## ordered Ni<sub>3</sub>Ge<sub>0.8</sub>Si<sub>0.2</sub> (P4/mmm)
r2SCAN results
ΔH<sub>f</sub>: -0.3 eV/atom